compound & space group & method & E_f [eV per atom] \\
\hline
FrBiF6 & R-3 & SOGGA & -2.21 \\
Pb6SSe3Te2 & Pmm2, #25 & SevenNet-0 (machine-learned potential) & -0.51 \\